- Li2Cu3Zn (#166): DFT (r2SCAN) formation energy -0.11 eV per atom
- Ba3RuO6 (#14): r2SCAN+rVV10 magnetic moment 0.00 μB per atom
- BaLaO (001) surface (#129): DFT (r2SCAN) surface energy 0.45 J/m²
- CaAl2O4 (100) surface (#33): DFT (r2SCAN) (remark: perhaps lowered by a distortion) surface energy 1.42 J/m²
- CsK(ClO4)2 (P21/m), (001) surface: DFT (r2SCAN) surface energy 0.10 J/m²
- antiperovskite Ni3ZnN (310) surface, treated as non-magnetic: DFT (r2SCAN) surface energy 1.81 J/m²
- ScSbS3 (Pnma): the study of doping limits (r2SCAN+rVV10, against HSE06's band edges) p-type doping limit above the valence-band top 0.55 eV, n-type doping limit below the conduction-band bottom 0.37 eV
- Mg2Sn2Sb3P (#5): r2SCAN+rVV10 density 4.48 g/cm³, energy above competing phases 83 meV/atom, cohesive energy 3.04 eV/atom